Simulation summary

Hf on Al's site next to Zr on Al's site in α-Al2O3 in R-3c (in its lowest form at each charge) was studied in DD-r2SCAN (remark: the supercell may bias an open shell's anisotropy; not checked against measurements), where its ∂E^f/∂ε_biax, (001) plane, tensile ε > 0, q = +1, EF = VBM equals -618 meV/% and its strain derivative of the defect formation energy under uniaxial tension along [100], charge state +1, Fermi level at the VBM equals -218 meV/%.